Calculated properties

optB88-vdW//rev-vdW-DF2 run on reaction Co(tmeda)Cl2(g) + 2/3 NH3(g) → Co(s) + CH3N(CH3)CHCHN(CH3)CH3(g) + H2(g) + 1/3 N2(g) + 2 HCl(g), tmeda: tetramethylethylenediamine (remark: this method missed its lab check, putting depositions too far uphill) finished: E_elec(products) − E_elec(reactants) = 2.44 eV, reaction Gibbs energy at 200 °C with all gaseous species at partial pressures of 1 bar = 0.20 eV, reaction Gibbs energy at 300 °C with all gaseous species at partial pressures of 1 bar = -0.17 eV, reaction Gibbs energy at 400 °C with all gaseous species at partial pressures of 1 bar = -0.53 eV
r2SCAN+rVV10//rev-vdW-DF2 run on reaction Ir(hfac)(CO)2(g) + HCOOH(g) → Ir(s) + 2 CF3CHO(g) + 4 CO(g) + 1/2 H2(g), hfac: hexafluoroacetylacetonate (remark: this method missed its lab check, putting depositions too far uphill) finished: E_elec(products) − E_elec(reactants) = 4.85 eV, reaction Gibbs energy at 200 °C with all gaseous species at partial pressures of 1 bar = 0.90 eV, reaction Gibbs energy at 300 °C with all gaseous species at partial pressures of 1 bar = 0.18 eV, reaction Gibbs energy at 400 °C with all gaseous species at partial pressures of 1 bar = -0.54 eV
RPBE//rev-vdW-DF2 run on reaction Ru(hfac)2(CO)2(g) + 11 Zn(C2H5)2(g) → Ru(s) + 11 Zn(g) + 25 C2H4(g) + 6 CO(g) + 12 HF(g), hfac: hexafluoroacetylacetonate (remark: this method missed its lab check, putting depositions too far uphill) finished: E_elec(products) − E_elec(reactants) = 16.76 eV, reaction Gibbs energy at 200 °C with all gaseous species at partial pressures of 1 bar = -13.24 eV, reaction Gibbs energy at 300 °C with all gaseous species at partial pressures of 1 bar = -19.02 eV, reaction Gibbs energy at 400 °C with all gaseous species at partial pressures of 1 bar = -24.75 eV
rev-vdW-DF2 run on reaction Ni(EtCp)2(g) + 1/3 Si3H8(g) → NiSi(s) + 2 cyclo[C(CHCH3)CHCHCHCH](g) + 7/3 H2(g) (remark: this method missed its lab check, putting depositions too far uphill) finished: E_elec(products) − E_elec(reactants) = 0.17 eV, reaction Gibbs energy at 200 °C with all gaseous species at partial pressures of 1 bar = -2.00 eV, reaction Gibbs energy at 300 °C with all gaseous species at partial pressures of 1 bar = -2.38 eV, reaction Gibbs energy at 400 °C with all gaseous species at partial pressures of 1 bar = -2.77 eV
rev-vdW-DF2 run on TiF₄(g) + 4 SiCl₄(g) + 8 H₂(g) → TiSi₂(s) + 2 SiF₂(g) + 16 HCl(g) (remark: this method missed its lab check, putting depositions too far uphill) finished: E_elec(products) − E_elec(reactants) = 14.06 eV, reaction Gibbs energy at 200 °C with all gaseous species at partial pressures of 1 bar = 9.91 eV, reaction Gibbs energy at 300 °C with all gaseous species at partial pressures of 1 bar = 9.06 eV, reaction Gibbs energy at 400 °C with all gaseous species at partial pressures of 1 bar = 8.22 eV
RPBE//rev-vdW-DF2 run on the reaction RhCp(CO)2(g) + 25/2 O3(g) → Rh(s) + 5 CO2(g) + 2 CO(g) + 25/2 O2(g) + 5/2 H2O(g) (remark: this method missed its lab check, putting depositions too far uphill) finished: E_elec(products) − E_elec(reactants) = -43.07 eV, reaction Gibbs energy at 200 °C with all gaseous species at partial pressures of 1 bar = -48.70 eV, reaction Gibbs energy at 300 °C with all gaseous species at partial pressures of 1 bar = -49.90 eV, reaction Gibbs energy at 400 °C with all gaseous species at partial pressures of 1 bar = -51.08 eV
r2SCAN+rVV10//rev-vdW-DF2 run on the reaction Pt(CH3)2(cod)(g) + 2 HCHO(g) → Pt(s) + 5 C2H2(g) + 2 CO(g) + 6 H2(g), cod: 1,5-cyclooctadiene (remark: this method missed its lab check, putting depositions too far uphill) finished: E_elec(products) − E_elec(reactants) = 14.43 eV, reaction Gibbs energy at 200 °C with all gaseous species at partial pressures of 1 bar = 5.88 eV, reaction Gibbs energy at 300 °C with all gaseous species at partial pressures of 1 bar = 4.43 eV, reaction Gibbs energy at 400 °C with all gaseous species at partial pressures of 1 bar = 2.96 eV
r2SCAN+rVV10//rev-vdW-DF2 run on reaction Mo(N(CH3)2)4(g) + 4 NH3(g) → Mo(s) + 8 HCN(g) + 14 H2(g) (remark: this method missed its lab check, putting depositions too far uphill) finished: E_elec(products) − E_elec(reactants) = 18.45 eV, reaction Gibbs energy at 200 °C with all gaseous species at partial pressures of 1 bar = 4.22 eV, reaction Gibbs energy at 300 °C with all gaseous species at partial pressures of 1 bar = 1.94 eV, reaction Gibbs energy at 400 °C with all gaseous species at partial pressures of 1 bar = -0.37 eV
RPBE//rev-vdW-DF2 run on the reaction Mo((CH3)3CN)2(N(CH3)2)2(g) + 2 SiH4(g) → MoSi2(s) + 2 CH3C(CH2)CH3(g) + 2 CH3NCH2(g) + 6 H2(g) + N2(g) (remark: this method missed its lab check, putting depositions too far uphill) finished: E_elec(products) − E_elec(reactants) = 1.22 eV, reaction Gibbs energy at 200 °C with all gaseous species at partial pressures of 1 bar = -4.77 eV, reaction Gibbs energy at 300 °C with all gaseous species at partial pressures of 1 bar = -5.84 eV, reaction Gibbs energy at 400 °C with all gaseous species at partial pressures of 1 bar = -6.92 eV
optB88-vdW//rev-vdW-DF2 run on reaction Ru(EtCp)2(g) + Al(CH3)3(g) → RuAl(s) + 14/3 CH3CCH(g) + 11/12 C2H4(g) + 7/6 CH4(g) (remark: this method missed its lab check, putting depositions too far uphill) finished: E_elec(products) − E_elec(reactants) = 7.15 eV, reaction Gibbs energy at 200 °C with all gaseous species at partial pressures of 1 bar = 2.98 eV, reaction Gibbs energy at 300 °C with all gaseous species at partial pressures of 1 bar = 2.19 eV, reaction Gibbs energy at 400 °C with all gaseous species at partial pressures of 1 bar = 1.42 eV
r2SCAN+rVV10//rev-vdW-DF2 run on reaction 1/3 [CuCl]3(g) + 1/4 Si2H6(g) → Cu(s) + 1/2 SiCl2(g) + 3/4 H2(g) (remark: this method missed its lab check, putting depositions too far uphill) finished: E_elec(products) − E_elec(reactants) = -0.33 eV, reaction Gibbs energy at 200 °C with all gaseous species at partial pressures of 1 bar = -0.72 eV, reaction Gibbs energy at 300 °C with all gaseous species at partial pressures of 1 bar = -0.79 eV, reaction Gibbs energy at 400 °C with all gaseous species at partial pressures of 1 bar = -0.86 eV
RPBE//rev-vdW-DF2 run on reaction Ni(EtCp)2(g) + 14 NH3(g) → Ni(s) + 14 HCN(g) + 23 H2(g) (remark: this method missed its lab check, putting depositions too far uphill) finished: E_elec(products) − E_elec(reactants) = 27.80 eV, reaction Gibbs energy at 200 °C with all gaseous species at partial pressures of 1 bar = 8.52 eV, reaction Gibbs energy at 300 °C with all gaseous species at partial pressures of 1 bar = 5.61 eV, reaction Gibbs energy at 400 °C with all gaseous species at partial pressures of 1 bar = 2.64 eV
r2SCAN+rVV10//rev-vdW-DF2 run on the reaction 3/2 ScCp2Cl(g) + SiH4(g) → ScSi(s) + 1/2 ScCl3(g) + 3 CpH(g) + 1/2 H2(g) (remark: this method missed its lab check, putting depositions too far uphill) finished: E_elec(products) − E_elec(reactants) = 2.79 eV, reaction Gibbs energy at 200 °C with all gaseous species at partial pressures of 1 bar = 1.75 eV, reaction Gibbs energy at 300 °C with all gaseous species at partial pressures of 1 bar = 1.51 eV, reaction Gibbs energy at 400 °C with all gaseous species at partial pressures of 1 bar = 1.29 eV
r2SCAN+rVV10//rev-vdW-DF2 run on reaction 2 Ni(iPr-dad)2(g) + 3 Al(C2H5)3(g) → Ni2Al3(s) + 8 CH3CCH(g) + 9 C2H4(g) + 8 HCN(g) + 33/2 H2(g), iPr-dad: 1,4-diisopropyl-1,4-diazabutadiene (remark: this method missed its lab check, putting depositions too far uphill) finished: E_elec(products) − E_elec(reactants) = 41.15 eV, reaction Gibbs energy at 200 °C with all gaseous species at partial pressures of 1 bar = 10.28 eV, reaction Gibbs energy at 300 °C with all gaseous species at partial pressures of 1 bar = 4.94 eV, reaction Gibbs energy at 400 °C with all gaseous species at partial pressures of 1 bar = -0.40 eV
rev-vdW-DF2 run on the reaction WO2Cl2(g) + 2 NH3(g) → W(s) + N2(g) + 2 HCl(g) + 2 H2O(g) (remark: this method missed its lab check, putting depositions too far uphill) finished: E_elec(products) − E_elec(reactants) = 2.47 eV, reaction Gibbs energy at 200 °C with all gaseous species at partial pressures of 1 bar = 0.99 eV, reaction Gibbs energy at 300 °C with all gaseous species at partial pressures of 1 bar = 0.73 eV, reaction Gibbs energy at 400 °C with all gaseous species at partial pressures of 1 bar = 0.47 eV
r2SCAN+rVV10//rev-vdW-DF2 run on the reaction TiI4(g) + 2 SiH3N(CH3)2(g) → TiSi(s) + SiI4(g) + 2 HN(CH3)2(g) + 2 H2(g) (remark: this method missed its lab check, putting depositions too far uphill) finished: E_elec(products) − E_elec(reactants) = 0.70 eV, reaction Gibbs energy at 200 °C with all gaseous species at partial pressures of 1 bar = -0.17 eV, reaction Gibbs energy at 300 °C with all gaseous species at partial pressures of 1 bar = -0.36 eV, reaction Gibbs energy at 400 °C with all gaseous species at partial pressures of 1 bar = -0.55 eV